DFT results

RPBE on r²SCAN geometries run on Ti2CN (I41/amd), Mn on C's site, an ordered alloy (remark: not checked against measurements) finished: heat of solution of manganese (references: bulk Mn, diamond-phase carbon) = 5.52 eV
r²SCAN+rVV10 on rescaled r²SCAN geometries run on TiN (titanium nitride) (Fm-3m), C bound to the Ti vacancy, C coordinated to 1 N, host N displaced off-site, vacancy formation energy included, C referenced to diamond and removed Ti to elemental Ti (remark: not checked against measurements) finished: E_sol (no ZPE) = 7.67 eV
optB86b-vdW on r²SCAN geometries run on Ta (Im-3m), Cr on Ta's site (remark: not checked against measurements) finished: dissolution energy of Cr, referenced to bulk Cr = 0.42 eV
optB86b-vdW on r²SCAN geometries run on NbSi2 (niobium disilicide) (P6_222), Au_Nb defect, chemical-potential range limited by precipitation of the pure elements or by vacancies forming spontaneously, without other compounds as competing phases (remark: not checked against measurements) finished: heat of solution of bulk gold at the Nb-rich limit = 3.40 eV, heat of solution of bulk gold at the Si-rich limit = 1.80 eV
RPBE on r²SCAN geometries run on W (tungsten) (Im-3m), Ca_W defect (remark: not checked against measurements) finished: dissolution energy of Ca, referenced to bulk Ca = 3.42 eV
optB86b-vdW on r²SCAN geometries run on HfC (hafnium carbide) (Fm-3m), Nb_Hf defect, chemical-potential range limited by precipitation of the pure elements or by vacancies forming spontaneously, without other compounds as competing phases (remark: not checked against measurements) finished: heat of solution of bulk niobium at the Hf-rich limit = -0.09 eV, heat of solution of bulk niobium at the C-rich limit = -1.51 eV
DFT-r2SCAN run on Ta2C (tantalum hemicarbide) (P-3m1), Ga_i defect (remark: not checked against measurements; it pushes an atom of C off its site) finished: dissolution energy of Ga, referenced to bulk Ga = 5.03 eV
DFT-r2SCAN run on Rh atom dissolved interstitially in amorphous Na2Si2O5, -1 charge state, Fermi level at the middle of the gap, averaged over supercells using the most stable site in each (remark: not checked against measurements; a learned potential made the glass) finished: dissolution energy relative to bulk Rh = 3.86 eV, dissolution energy with respect to a free Rh atom = -1.55 eV
DFT-r2SCAN run on Pt atom dissolved interstitially in amorphous Ru50Ta50, inserted into the largest voids, then relaxed, average over sites (remark: not checked against measurements; a learned potential made the glass) finished: dissolution energy relative to bulk Pt = -0.52 eV, E_sol at the TS of the minimum-barrier hop (vs. bulk Pt) = 0.90 eV
DD-PBE0 on r²SCAN geometries run on Mn atom dissolved interstitially in amorphous Si3N4, +3 charge state, Fermi level at the middle of the gap, averaged over supercells using the most stable site in each (remark: not checked against measurements; a learned potential made the glass; charge or spin leaves the guest in some cells; the guest binds to a flaw of the glass in some cells; the glass settled further in some cells) finished: dissolution energy with respect to a free Mn atom = -0.30 eV
DD-PBE0 on r²SCAN geometries run on Ru atom dissolved interstitially in amorphous As2Se3, +2 charge state, Fermi level at the middle of the gap, averaged over supercells using the most stable site in each (remark: not checked against measurements; a learned potential made the glass; the guest binds to a flaw of the glass in some cells) finished: dissolution energy with respect to a free Ru atom = -5.49 eV
PBEsol on r²SCAN geometries run on Ta5N6 (P6_3/mcm), Os_N defect (remark: not checked against measurements) finished: E_sol(Os) vs. bulk Os and N2 = 5.74 eV
rev-vdW-DF2 on r²SCAN+rVV10 geometries run on GeSe2 (amorphous), one N2 molecule, lowest-energy interstitial site of one cell, centre 3.3 Å from the nearest pristine host atom, shortest contact with the host N···Se 3.42 Å (remark: not checked against measurements; a learned potential made the glass) finished: E(host + dissolved gas) − E(host) − E(free gas) = -0.19 eV
RPBE on rescaled r²SCAN geometries run on TiAlN2 (I4_1/amd), S_i defect, lowest-energy site, S referenced to gas-phase S2 (remark: not checked against measurements; the small cell strains the interstitial, raising its energy) finished: E_sol (no ZPE) = 5.32 eV, energy of solution corrected for zero-point vibrations using r2SCAN frequencies = 5.38 eV
RPBE on r²SCAN geometries run on ZrSi2 (zirconium disilicide) (Cmcm), Cd_Si defect, lowest-energy inequivalent site (remark: not checked against measurements) finished: solution energy of Cd relative to bulk Cd and bulk Si = 0.86 eV
RPBE on r²SCAN geometries run on TiSi2 (titanium disilicide) (Cmcm), Zr_Ti defect (remark: not checked against measurements) finished: solution energy of Zr relative to bulk Zr and bulk Ti = -0.03 eV
RPBE on rescaled r²SCAN geometries run on Al (aluminum) (Fm-3m), one bromine atom captured by a single vacancy, vacancy creation plus Br insertion from a Br2 gas reservoir, Br–Al coordination number 12 (remark: not checked against measurements) finished: E_sol (no ZPE) = 2.12 eV, energy of solution corrected for zero-point vibrations using r2SCAN frequencies = 2.13 eV
HSE06 on r²SCAN geometries run on an extra Rh atom in amorphous Y2Si2O7, charge +3, Fermi level at mid-gap, mean over cells' lowest sites (remark: not checked against measurements; a learned potential made the glass) finished: dissolution energy with respect to a free Rh atom = -1.00 eV
PBEsol on r²SCAN geometries run on PtAl2 (platinum dialuminide) (Fm-3m), Na_Al defect (remark: not checked against measurements) finished: solution energy of Na relative to bulk Na and bulk Al = 2.01 eV
DFT-r2SCAN run on Mo3Si (trimolybdenum silicide) (Pm-3n), La_Si defect (remark: not checked against measurements) finished: solution energy of La relative to bulk La and bulk Si = 6.66 eV
DFT-r2SCAN run on interstitial Co in phosphosilicate glass, one P to every eight Si, net charge 0, mean of per-cell minimum-energy sites (remark: not checked against measurements; the glass is a bond-switching model) finished: dissolution energy relative to bulk Co = 2.42 eV, dissolution energy with respect to a free Co atom = -2.21 eV
DFT-r2SCAN run on NbC (niobium carbide) (Fm-3m), Cl_i defect, ground-state site, kick-out geometry with Cl on the C site, Cl neighbors: 6 Nb and 6 C, matrix C shifted off-lattice, Cl source gas: Cl2 (remark: not checked against measurements; the defect's cell may have distorted, which slightly raises its energy; the small cell strains the interstitial, raising its energy) finished: E_sol (no ZPE) = 6.64 eV, solution energy E_sol including zero-point energy = 6.68 eV
PBEsol on rescaled RPBE geometries run on Ni (nickel) (Fm-3m), one boron atom captured by a single vacancy, FM order, 8 Ni around B, vacancy creation included, B from B2H6 decomposition with H2 evolution (remark: not checked against measurements) finished: E_sol (no ZPE) = 0.63 eV, solution energy including RPBE zero-point energy = 0.24 eV
DFT-r2SCAN run on TiC (titanium carbide) (Fm-3m), Fe_Ti defect (remark: not checked against measurements) finished: solution energy of Fe relative to bulk Fe and bulk Ti = 3.88 eV